DFT results

With EV93, we obtain for a neutral zirconium antisite on the platinum site in PtZr2S6 (#164) (36-atom cell) a theoretical largest energy gap near the Fermi level of 0.775 eV and a theoretical energy gap between occupied and unoccupied states of 0.775 eV.